Simulation summary

neutral Si–N hydrolysis of SiF₃-NHSiH₃ (Si3N4 cluster model) in water, model with 2 extra explicit waters, reacting associatively in pure water
functional: ωB97M-V/SMD//B3LYP-D4
remark: this method missed its lab check
relative free energy ΔG of the adduct INT3 at 25 °C with the separated reactants as reference: 16.8 kJ/mol
ΔG(isolated reactants → H-transfer TS4) at 25 °C: 23.8 kJ/mol
free energy of the adduct INT4 relative to the isolated reactants at 25 °C: -19.4 kJ/mol
Gibbs energy ΔG of the post-reactive complex relative to the reactants at infinite separation (25 °C): -45.8 kJ/mol